DFT results

Task: estimate the r2SCAN result for O vacancy with added S near the amorphous Al2O3/amorphous In3GaZn2O8 interface (in the amorphous In3GaZn2O8, 0.4 Å away from interface 1) (remark: one site in one model; a metastable level in HSE06; the glass itself may hold the carrier; the passivant doesn't stay bonded at the defect; includes a wider rearrangement of the stack; an unsure charge correction; its depth differs with its charge; the same calculation in HSE06 missed its lab check).
Answer: thermodynamic charge-state transition energy (+6/+5) measured from the valence band top of amorphous In3GaZn2O8 1.18 eV